{"compound": "the reaction Zr(CH3)* → Zr(CH2)* + H* on Si-terminated ZrSi2(021) (axes c < a < b)", "method": "harmonic transition-state theory on RPBE//rev-vdW-DF2", "remark": "the barrier may be too low, as DFT didn't follow the whole path", "log10 of the rate constant of the forward reaction in s⁻¹ at 200 °C": -2.2, "log10 of the rate constant of the forward reaction in s⁻¹ at 300 °C": 0.1, "log10 of the rate constant of the forward reaction in s⁻¹ at 400 °C": 1.7, "log10 of the backward rate constant in site⁻¹ s⁻¹ at 300 °C and unit coverages": 4.4}
{"compound": "the reaction COOH* → CO* + OH* on Ni-terminated δ-Ni2Si(100) (axes b < a < c)", "method": "harmonic transition-state theory on r²SCAN+rVV10//rev-vdW-DF2", "remark": "the same calculation in rev-vdW-DF2 missed its lab check on barriers", "log10 of the rate constant of the forward reaction in s⁻¹ at 200 °C": 11.3, "log10 of the rate constant of the forward reaction in s⁻¹ at 300 °C": 11.8, "log10 of the rate constant of the forward reaction in s⁻¹ at 400 °C": 12.1, "log10 of the backward rate constant in site⁻¹ s⁻¹ at 300 °C and unit coverages": 1.1}